Calculated properties

We ran B2GP-PLYP-D3(BJ)//ωB97X-D3(BJ) on gaseous TiEtCl (name: chloro(ethyl)titanium) (remark: not checked against measurements; a ground state's spin is unsure) and found that its adiabatic EA with rearrangement of the anion is 0.60 eV and its vertical detachment energy of the isomerized anion is 0.81 eV.